Computed values

Compound, Symmetry, Functional, Formation energy [eV per atom]
YFeSi, "P4/nmm, #129", r2SCAN meta-GGA, -0.55
Y₅ZrN₆, "C2/m, #12", r2SCAN meta-GGA, -1.97
Zr₆CuO, "P-1, #2", r2SCAN meta-GGA, -0.72
LaMn₂Si₂, "I4/mmm, #139", r2SCAN meta-GGA, -0.63